Calculated properties

| crystal | system | theory | remark | result |
|---|---|---|---|---|
| Cl-covered Re(0001) (1.0 Cl atoms per nm² on the terrace) | etch step *ReCl + *Cl → ReCl2(g) (the Re is an adatom, and takes Cl from the terrace), simulation cell with a 1.05 nm² cross-section parallel to the surface | r2SCAN+rVV10 | the open-shell product is less sure | zero-point correction to the reaction energy (to the separated products) -0.03 eV |
| Si(100)-(2×1):H with one H on each dimer atom | etch step (*O)(*Si)(*SiH)SiH + H(g) → (*O)(*Si)SiH2 + *SiH• (H• breaking the Si-Si dimer bond; O inserted in one of its back bonds), simulation cell with a 1.18 nm² cross-section parallel to the surface | r2SCAN+rVV10 | - | zero-point correction to the reaction energy (from the separated reactants to the product) 0.18 eV |
| aminated (001) surface of monoclinic HfO2, with 3.8 bridging NH2 and 3.8 bridging OH per nm² | etch step HCl(g) → Cl (on 1 Hf) + H (on 1 O) (HCl splitting its H-Cl bond, starting over Hf and O), simulation cell with a 1.06 nm² cross-section parallel to the surface | r2SCAN+rVV10 | the surface is metastable, as it has a lower form | zero-point correction to the reaction energy (from the separated reactants to the product) 0.15 eV |
| otherwise hydrogen-covered (0001) face of 4H-SiC with bilayer steps | reaction BH3(g) → BH2* + H* (dissociative adsorption; BH2 goes to the C atom and H to the Si atom) at an atom of a step's edge and the lower terrace's nearest (bare C and bare Si), cell cross-section 2.62 nm² parallel to the surface | r2SCAN+rVV10 | - | zero-point correction to the reaction energy (from the separated reactants to the product) 0.16 eV |
| bare Al(111) surface | reaction MoO2Cl2 → MoO2Cl* + Cl* (dissociative adsorption), cell cross-section 1.10 nm² parallel to the surface | r2SCAN+rVV10 | a structure isn't fully relaxed | zero-point correction to the reaction energy (from the separated reactants to the product) 0.00 eV |
| (110)-oriented germanium in which every top surface atom carries one H atom | etch step (*Ge)(*GeH)GeF2 + F2(g) → (*Ge)GeF3 + *GeHF (F2 breaking the Ge-Ge chain bond; once the site has reacted with 1 HF), computational cell spanning 1.36 nm² in the surface plane | r2SCAN+rVV10 | - | zero-point correction to the reaction energy (from the separated reactants to the product) 0.07 eV |
| bare Rh(111) surface | reaction SiH3(NiPr2) → SiH3* + NiPr2* (dissociative adsorption), cell cross-section 0.99 nm² parallel to the surface | r2SCAN+rVV10 | crowded by its periodic images; other bonds change too; r2SCAN+rVV10's magnetism here may be an artefact | zero-point correction to the reaction energy (from the separated reactants to the product) -0.22 eV |
| otherwise hydrogen-covered silicon (001)-(2×1) surface | reaction SiH2CH3* + H* → SiH2* + CH4(g) (elimination from an adsorbed fragment; the group's CH3 leaves with the other site's H) at the two atoms of one dimer (Ge-SiH2CH3 and Ge-H), cell cross-section 2.36 nm² parallel to the surface | r2SCAN+rVV10 | the path's product lies well above the lowest | zero-point correction to the reaction energy (to the separated products) 0.00 eV |
| amorphous phase of Ta2O5 | reaction Ta-O + HF → Ta-F + H-O of one molecule with one Ta-O bond, at a typical Ta–O–Ta linkage of 145°, breaking bond 1.84 Å, target Ta bonded to 6 O, leaving O to 2 Ta | r2SCAN+rVV10 | a learned potential made the glass; other bonds change too; the attacked bond doesn't fully break | zero-point correction to the reaction energy (from the free gas and the empty glass) 0.14 eV |
| (0001) surface of β-Si3N4 terminated by NH2 (6.0 nm⁻²) and NH (6.0 nm⁻²) | etch step (*N)2(*NH)SiF + HCl(g) + NH3(g) → (*N)2SiClF···*NH2 + NH3(g) (HCl adding across the Si-N back bond (to *NH), with NH3 as the proton's relay), computational cell spanning 1.50 nm² in the surface plane | r2SCAN+rVV10 | - | zero-point correction to the reaction energy (from the separated reactants to the separated products) 0.17 eV |
| a-InGaZnO4 surface, no adsorbates | etch step HBr(g) → Br (on 2 Zn) + H (on 1 O) (HBr splitting its H-Br bond, starting over Ga and O), simulation cell with a 1.16 nm² cross-section parallel to the surface | r2SCAN+rVV10 | one patch of a glass that a learned potential made | zero-point correction to the reaction energy (from the separated reactants to the product) 0.17 eV |
| O(2×2)/Ru(0001) (θ = 0.25 ML, hcp hollow) | reaction AlMe3 → AlMe2* + Me* (dissociative adsorption), cell cross-section 1.01 nm² parallel to the surface | r2SCAN+rVV10 | - | zero-point correction to the reaction energy (from the separated reactants to the product) 0.02 eV |
| F-covered Ir(111) (8.8 F atoms per nm² on the terrace) | etch step *IrF4 + *F → IrF5(g) (the Ir is an adatom, and takes F from the terrace), simulation cell with a 1.02 nm² cross-section parallel to the surface | r2SCAN+rVV10 | its electronic state is in doubt; the initial surface has a lower form; the open-shell product is less sure | zero-point correction to the reaction energy (to the separated products) -0.02 eV |
| pristine TiN(100) surface | reaction Hf(NEtMe)4 → Hf(NEtMe)3* + NEtMe* (dissociative adsorption), cell cross-section 1.16 nm² parallel to the surface | r2SCAN+rVV10 | - | zero-point correction to the reaction energy (from the separated reactants to the product) 0.00 eV |
| (2×1)-O/Mo(110) with 1/2 ML of O at 3-fold sites | reaction TiCl4 → TiCl3* + Cl* (dissociative adsorption), cell cross-section 1.12 nm² parallel to the surface | r2SCAN+rVV10 | - | zero-point correction to the reaction energy (from the separated reactants to the product) 0.02 eV |
| α-cristobalite SiO2(101) with single silanols (one OH per surface Si) at 4.9 per nm² | reaction O-Hf(NEtMe)3* + O → O-Hf(NEtMe)2(NMeCHMe)* + OH (hydrogen abstraction by a radical; following O-H* + Hf(NEtMe)4 → O-Hf(NEtMe)3* + HNEtMe; the grafted Hf is bonded to one O and one OH of the surface), cell cross-section 1.63 nm² parallel to the surface | r2SCAN+rVV10 | - | zero-point correction to the reaction energy (from the separated reactants to the separated products) -0.13 eV |
| amorphous Si2N2O | reaction Si-O + HBr → Si-Br + H-O of one molecule with one Si-O bond, at one 1.63 Å bond picked for a low transition state and for a low product, with the attacked Si bonded to 3 O and 1 N, and the leaving O to 2 Si at an angle of 120° to the bond | r2SCAN+rVV10 | a learned potential made the glass; the attacked bond doesn't fully break | zero-point correction to the reaction energy (from the free gas and the empty glass) 0.16 eV |
| hydroxylated tetragonal SrTiO3(001), SrO-ended, with 3.3 OH that bridge two Sr and 3.3 lattice OH per nm² | etch step *Sr + *OH + HBr(g) → *Sr-Br + H2O(g) (HBr turning OH into H2O, with its Br going to Sr), simulation cell with a 1.21 nm² cross-section parallel to the surface | r2SCAN+rVV10 | the surface is metastable, as it has a lower form | zero-point correction to the reaction energy (from the separated reactants to the separated products) 0.09 eV |
| amorphous phase of Al2O3 | reaction Al-O + CH3OH → Al-OCH3 + H-O of one molecule with one Al-O bond, representative scissile bond of 1.77 Å, attacked Al center 5-fold coordinated by O, departing O 3-fold by Al, angled 127° and 130° from that bond | r2SCAN+rVV10 | a learned potential made the glass; other bonds change too; the molecule splits at another bond first | zero-point correction to the reaction energy (from the free gas and the empty glass) 0.16 eV |
| Cl-covered Ag(111) (0.9 Cl atoms per nm² on the terrace) | etch step *AgCl + *Cl → AgCl2(g) (the Ag is an adatom, and takes Cl from the terrace), simulation cell with a 1.15 nm² cross-section parallel to the surface | r2SCAN+rVV10 | the open-shell product is less sure | zero-point correction to the reaction energy (to the separated products) -0.01 eV |
| amorphous phase of La2Si2O7 | reaction Si-O + H2O → Si-OH + H-O of one molecule with one Si-O bond, one scissile bond (1.61 Å, chosen for a low TS), attacked Si center bound to 4 O, leaving-group O to 1 Si and 2 La at 115° and 144° to the scissile bond | r2SCAN+rVV10 | a learned potential made the glass; other bonds change too; the attacked bond doesn't fully break | zero-point correction to the reaction energy (from the free gas and the empty glass) 0.11 eV |
| bare rutile TiO2(110) | etch step *Ti + *OH + HCl(g) → *Ti-Cl + H2O(g) (HCl turning OH into H2O; once the site has reacted with 1 HCl), 1.15 nm² cell | r2SCAN+rVV10 | sensitive to the slab's thickness | zero-point correction to the reaction energy (from the separated reactants to the separated products) 0.07 eV |
| bare TaC(100) | etch step HCl(g) → Cl (on 1 Ta) + H (on 1 C) (HCl breaking its H-Cl bond), 1.29 nm² cell | r2SCAN+rVV10 | - | zero-point correction to the reaction energy (from the separated reactants to the product) 0.05 eV |
| otherwise clean Si(001)-(2×1) with one subsurface Ga atom directly below the reaction site | reaction H* + H* → H2(g) (recombinative desorption) at neighbouring atoms of two dimers in one row (Si-H and Si-H), cell cross-section 2.36 nm² parallel to the surface | r2SCAN+rVV10 | a bare dimer is flat rather than buckled in some state; other bonds change too | zero-point correction to the reaction energy (to the separated products) -0.16 eV |